{"compound": "trigonal Ba1 F6 Pb2", "space_group": "P3̄m1, trigonal", "method": "HSE", "calculated band gap [eV]": 6.1}
{"compound": "tetragonal Cs2 I4 Mg1", "space_group": "I4/mmm, tetragonal", "method": "DD-r2SCANH with spin-orbit coupling", "calculated band gap [eV]": 4.8}
{"compound": "orthorhombic Br3 K1", "space_group": "Pbcn, orthorhombic", "method": "DD-r2SCANH with spin-orbit coupling", "excess of the smallest direct bandgap over the fundamental bandgap at the DD-r2SCANH level [eV]": 0.12}
{"compound": "CaIr2SiP", "space_group": "I4mm", "method": "a learned potential, quasi-harmonic to first order, on a structure that the potential relaxed and DFT didn't", "MLIP-predicted c-axis CTE at 300 K [×10⁻⁶ K⁻¹]": 11.8}
{"compound": "InN", "space_group": "F-43m", "method": "r2SCAN+rVV10", "total magnetic moment per atom [Bohr magnetons per atom]": 0.0}
{"compound": "beta-Cd₃TeO₆", "method": "r2SCAN+rVV10, averaged at 300 K", "average effective mass of holes [m_0]": 3.16}
{"compound": "hexagonal Ir1 P1 Y1", "space_group": "P6₃/mmc, hexagonal", "method": "GGA-PBE", "density ρ [g/cc]": 9.06, "energy relative to the most stable decomposition products [meV per atom]": 30, "cohesive energy E_c [eV per atom]": 6.18, "Fermi-level density of states [per eV per atom]": 0.65}
{"compound": "triclinic Br6 Cl2 Ta1 Tl1", "space_group": "P1̄, triclinic", "method": "r2SCAN+rVV10", "lowest optical phonon frequency at Γ [cm⁻¹]": -5, "ω_max(Γ) with LO–TO splitting [cm⁻¹]": 361}
{"compound": "K2HfF6", "space_group": "P-3", "method": "HSE", "calculated direct band gap [eV]": 9.60}
{"compound": "orthorhombic Cs4 Ge1 O6 Ti1", "space_group": "Cmc2₁, orthorhombic", "method": "HSE", "calculated band gap [eV]": 5.4}
{"compound": "Ca2GeN2", "space_group": "P42/mbc", "method": "r²SCAN", "total magnetic moment per atom [Bohr magnetons per atom]": 0.0}
{"compound": "Sr2OF2", "space_group": "P3m1", "method": "r2SCAN, of the electrons alone, at long wavelengths", "n": 1.658, "birefringence Δn": 0.013}
{"compound": "monoclinic Bi1 I2 Sb1", "space_group": "C2/m, monoclinic", "method": "r2SCAN+rVV10", "density ρ [g/cc]": 6.18, "energy relative to the most stable decomposition products [meV per atom]": 32, "cohesive energy E_c [eV per atom]": 2.37}
{"compound": "cubic Hf1 Mg3 Pd4", "space_group": "Im3̄m, cubic", "system": "wavelength: 633, thickness: 10", "method": "PBEsol, for the best-conducting or the mean polarisation", "first plasmon energy E_p (best-conducting or mean polarisation) [eV]": 13.27}
{"compound": "NaBiTi2O6", "space_group": "Pmm2", "method": "r²SCAN", "E_form [eV per atom]": -2.7}
{"compound": "orthorhombic Ir1 Si1 Th1", "space_group": "Pnma, orthorhombic", "method": "r²SCAN", "total magnetic moment per atom [Bohr magnetons per atom]": 0.0}